At the HISS level, a pair made of Zr at the Hf position and a vacancy on the O sublattice (Zr_Hf–V_O) in monoclinic HfO₂ (No. 14) (O site in a shell of 4 Hf, mean radius 2.20 Å, charge states +1 and 0 with net moments of 1 μB and 0 μB respectively, the +1 state being metastable) (remark: such values missed their lab check) shows an emission FWHM at 0 K for electron capture in charge state +1 of 0.49 eV.